Calculated properties

| compound | space group | case | functional | remark | result |
|---|---|---|---|---|---|
| alpha-aluminium oxide | - | Ni interstitial, +1 charge state, S = 1/2, near-Ci symmetry | PBEsol on HSE06 geometries | - | net unpaired spin on all aluminum atoms combined -0.01 electrons; net unpaired spin on all nickel atoms combined 0.84 electrons; net unpaired spin on all oxygen atoms combined 0.17 electrons |
| amorphous-phase Al₂SiO₅ | - | reaction Al-O + NH3 → Al-NH2 + H-O of one molecule with one Al-O bond, lowest identified by screening such bonds | PBE0-D3(BJ) on r2SCAN+rVV10 geometries | barely checked against measurements; a learned potential made the glass; probably about 0.2 eV too low, to judge by coupled cluster on molecules; the search is unsure in glasses with a metal; the attacked bond doesn't fully break | relative TS energy ΔETS (w.r.t. the gas-phase reactant and guest-free glass) -0.44 eV |
| cubic diamond (carbon) | - | substitutional S atom, in the q = +2 charge state | r2SCAN + T-matrix | not checked against measurements | first (lowest) phonon-scattering resonance frequency, from phase shifts, whether sharp or broad 15 THz |
| amorphous-phase LaAlO₃ | - | one Kr atom, at rest in the lowest-energy site of one cell, centered 2.18 Å from the nearest atom of the pristine glass, shortest contact Kr–O 2.83 Å | r2SCAN+rVV10 | a learned potential made the glass; bonds of the glass change; the energy may include a settling of the glass | Bader effective charge of krypton -0.01 e; largest single-atom displacement of the glass network 1.25 angstrom; strain energy E_strain of the host glass 1.01 eV |
| titanium trialuminide (TiAl₃) | I4/mmm | W diffusion via vacancies, starting from W_Al + V_Al, lowest-energy pair with W moved to the Ti site | optB86b-vdW on r2SCAN geometries | not checked against measurements; a lower, disordered structure isn't counted; the host rearranges differently round the pair and the lone vacancy | Eb(solute–vacancy), with Eb > 0 for attraction 0.59 eV |
| the reaction NH3* → NH2* + H* on Mo(321) precovered with 3.0 (CH3)3CN per nm² | - | 1.67 nm² cell | harmonic transition-state theory on rev-vdW-DF2 | this method missed its lab check on clean surfaces' barriers; the layer rearranges into a lower form than its reference; the layer has a lower arrangement that the search missed; counts from the reactant's rearranged layer; the top may be too high, as its layer is in a higher form than the reactant's; the search may have missed a lower arrangement of the layer | 200 °C forward rate constant, log10(k/s⁻¹) 6.9; 300 °C forward rate constant, log10(k/s⁻¹) 7.9; 400 °C forward rate constant, log10(k/s⁻¹) 8.6 |
| dissociation of adsorbed CH₃CH₂OH into adsorbed CH₂CH₂OH and H on Ru(0001) with 1.9 preadsorbed Cp ligands per nm² | - | supercell area of 1.59 nm² | RPBE//rev-vdW-DF2 | the clean surface's cell may differ in width | ΔEa,app (covered − clean), with gas-phase reference states 0.51 eV |
| otherwise H-covered Si(110) | - | reaction Si2H6(g) → SiH3* + SiH3* (dissociative adsorption) at two top atoms that face each other across a trough (bare Si and bare Si), 1.25 nm² cell | RPBE//r2SCAN+rVV10 | not checked against measurements | E_ads of the unreacted molecule (negative = bound) 0.20 eV; reaction energy from separated reactants to product -1.58 eV |
| amorphous indium gallium zinc oxide with an atomic ratio of In:Ga:Zn = 1:4:1 | - | O atom (bonded to 3 Ga; 3.39 Å from the defect) at an O vacancy holding two H (charge 0; as two H on metals; the missing O was bonded to 2 Ga and 1 Zn; nearest metals Ga at 1.8 Å, Ga at 2.4 Å, Zn at 2.6 Å, Ga at 3.0 Å and Ga at 3.6 Å) | HSE06 on r2SCAN geometries | such values missed their lab check; a learned potential made the glass; includes a lasting rearrangement of the glass | ¹⁷O quadrupolar coupling constant C_Q 6.00 MHz |
| hafnium(IV) silicate (HfSiO₄) | I4₁/amd | Cu on the Hf site | r²SCAN | - | shortest Cu–O separation, defect charge +1 1.95 angstrom; off-center displacement of Cu (charge state +1) 0.43 angstrom; shortest Cu–O separation, defect charge -1 2.02 angstrom; off-center displacement of Cu (charge state -1) 0.37 angstrom; shortest Cu–O separation, defect charge -2 2.06 angstrom; off-center displacement of Cu (charge state -2) 0.07 angstrom |
| near-interface Si dangling bond with three O back-bonds at SiO₂/Si-strained Si₀.₅Ge₀.₅(001) | - | 3.6 Å into the amorphous SiO2 from interface 2, total charge 0, reaction: Si-F + H2O → Si-OH + HF | r²SCAN | one path at one site in one model; not checked against measurements | relative energy of the initial configuration (zero: neutral passivated defect alone + gaseous H₂O) -0.26 eV; transition-state energy relative to the isolated neutral passivated site and gas-phase H₂O 1.02 eV |
| amorphous indium gallium zinc oxide with an atomic ratio of In:Ga:Zn = 10:1:1 | - | O atom (bonded to 3 In and 1 Zn at 2.07 to 2.27 Å), quenched sample no. 7, free of defects | r2SCAN with semicore states | such values missed their lab check; a learned potential made the glass | ¹⁷O quadrupolar coupling constant C_Q 3.03 MHz |
| ordered Hf₀.₅Zr₀.₅O₂ | Pc | N on the O site, on the O sublattice with 2 Hf and 2 Zr neighbours, average bond length 2.19 Å, total magnetization 1 μB for q = 0 and 0 μB for q = -1, in a metastable structure at q = 0 | DD-r2SCAN | one charge is never the lowest (negative U); such barriers missed their lab check, and real ones can be far lower | classical electron capture barrier at charge 0 from the configuration coordinate diagram 1.89 eV; ΔEb for e⁻ capture (Marcus), initial charge state 0 1.94 eV |
| amorphous indium gallium zinc oxide with an atomic ratio of In:Ga:Zn = 1:3:6 | - | Zn atom (bonded to 4 O; 3.54 Å from the defect) at an O vacancy holding one H (charge -1; as H on metal; the missing O was bonded to 1 In, 1 Ga and 2 Zn; nearest metals Zn at 1.9 Å, Zn at 2.0 Å, Ga at 2.0 Å, In at 2.2 Å and Zn at 2.8 Å) | r²SCAN | such values missed their lab check; a learned potential made the glass; it may ionize in a larger cell; metals trap two of the electrons, and in HSE06 such forms are almost never as stable as charge +1 | QCC C_Q for Zn-67 12.3 MHz; EFG asymmetry parameter η 0.67 |
| second transition state for Ge–Si bond cleavage by aqueous F⁻ in the SiGe cluster model Ge(SiH₃)(OH)F-SiH₃ | - | 3 further explicit waters, etchant at 1 mol/L, associative path; at this point: Ge-O forms and Ge-Si breaks | ωB97M-V/SMD//B3LYP-D4 | - | Ge-Si WBO (bond to leaving group) 0.12; IAO atomic charge at the Ge centre 1.35 e; intrinsic atomic orbital (IAO) charge of the departing silicon -0.28 e; Wiberg index for the partially formed Ge-O bond 0.11 |
| (Mg, Ti) co-doped layered hexagonal AlN with 8.33% Mg and 8.33% Ti on the cation sites, layers held flat | - | in-plane lattice fixed to that of wurtzite (0001) at -2% biaxial strain, one Al₄₀Mg₄Ti₄N₄₈ special quasirandom structure | r²SCAN | not checked against measurements | lattice parameter a 3.088 angstrom; cell parameter c 4.539 angstrom |
| the reaction cyclo[C(CH3)(SiCl3)CHCHCHCH]* → (MeCp)* + SiCl3* on Si-terminated ZrSi2(021) (axes c < a < b) | - | - | optB88-vdW//rev-vdW-DF2 | not checked against measurements | energy of reaction with all species adsorbed separately -1.04 eV |
| SrO-terminated tetragonal SrTiO₃(001), hydroxylated and reconstructed, with bridging OH (two Sr each) and lattice OH, and F in place of 3.3 OH per nm² | - | reaction OH(surface) + HF(g) → F(surface) + H2O(g), 1.21 nm² supercell | HSE06//r2SCAN+rVV10 | not checked against measurements | mean reaction energy between zero coverage and this coverage -0.79 eV; incremental reaction energy, averaged from 1.7 per nm² up to this coverage -0.78 eV |
| adsorbed Cp layer on the Al-terminated Ni₂Al₃(101̄1) surface | - | supercell area of 1.21 nm² | r2SCAN+rVV10//rev-vdW-DF2 | not checked against measurements; a forced packing, past saturation | E_f per adsorbate at 5.8 nm⁻² (average, referenced to CH₄(g) and H₂(g)) 6.74 eV |
| diffusive transport of nitrogen along the Σ3[11̄0](111) symmetric tilt GB in copper (fcc) | - | - | GGA-PBEsol | the same calculation in r2SCAN missed its lab check | E_segr vs the solute in its ground-state site in bulk Cu (<0 = bound) -0.09 eV |
| formation of Ir(CH₂CHCH₂)₂* and CH₂CHCH₂* from Ir(CH₂CHCH₂)₃* on iridium (111) precovered with CO at an areal density of 5.6 × 10¹⁴ cm⁻² | - | supercell area of 1.61 nm² | r2SCAN+rVV10//rev-vdW-DF2 | the same calculation in rev-vdW-DF2 missed its lab check on clean surfaces' barriers; the barrier may be too high, as the path starts above the reactants' lowest state; no saddle was found on the path | maximum energy along the proposed reaction path, relative to the adsorbed reactant 0.52 eV |
| monoclinic ZrO2 | P21/c | Ca on Zr's site next to Nb on Zr's site, in its lowest form at each charge | HSE | the pair may not be bound; the supercell may bias an open shell's anisotropy; not checked against measurements | CTL (-2/-3) referenced to the valence band edge, cell volume changed hydrostatically by -1.5% 4.991 eV; CTL (-2/-3) referenced to the valence band edge, cell volume changed hydrostatically by +1.5% 4.829 eV; Fermi level above EV at which the stable charge state changes between -2 and -3, with -2% biaxial strain in the (001) plane 5.126 eV; Fermi level above EV at which the stable charge state changes between -2 and -3, with +2% biaxial strain in the (001) plane 4.737 eV; (-2/-3) charge transition level above the VBM at -1% strain under uniaxial stress along [100] 4.955 eV; (-2/-3) charge transition level above the VBM at +1% strain under uniaxial stress along [100] 4.847 eV |
| thermal ALD of CoSi2 on Co/Si-terminated CoSi2(110) from Co(acac)2, then SiH2I2 | - | doses: 10 Pa for 2 s then 100 Pa for 10 s, with 5 s purges, acac: acetylacetonate | a mean-field microkinetic model on optB88-vdW//rev-vdW-DF2 (worse than guessing on published processes) | this model missed its lab check; the model has no sink for the precursor's carbon, so any that stays limits growth; no growth of CoSi2, with solid C favoured; that may be false, as this functional puts deposition too far uphill | net Co gain per ALD cycle at a substrate temperature of 400 °C 0.00 atoms/nm²; net Si gain per ALD cycle at a substrate temperature of 400 °C 0.00 atoms/nm² |
| transition state in the aqueous oxidation of the Si-Si bond of Si(OH)-Si at a corner of a ten-atom cage cut from silicon and capped with H, as on a (111) face (a cluster model of silicon) by ClO⁻ | - | 3 further explicit waters, etchant at 1 mol/L, one-step oxidation; at this point: 2 Si-O bonds form, Si-Si breaks and O-Cl breaks | ωB97M-V/SMD//B3LYP-D4 | - | Wiberg index of the scissile Si–Si bond to the leaving group 0.92; IAO atomic charge at the Si centre 0.66 e; intrinsic atomic orbital (IAO) charge of the departing silicon 0.17 e; Wiberg index for the partially formed Si-O bond 0.20 |